First-principles data

NbC [P6_3/mmc], neutral carbon vacancy (VC) (site 1 of 2), 48-atom cell, Nb-rich
functional: PET-OMat-S (machine-learned potential)
formation energy: -0.72 eV

Sr2PAt [R-3m], neutral astatine on the strontium site (AtSr), 28-atom cell, from the pure elements
functional: GGA-PBEsol
formation energy: 3.49 eV